First-principles data

With HSE06, we obtain for Te_ad on free-standing ML 2H-MoS2 (remark: a charge is only barely stable) a most stable charge state for EF at midgap of 0.00 e, a stable charge state, max. of 1 e and a lowest accessible stable charge state q of 0.00 e.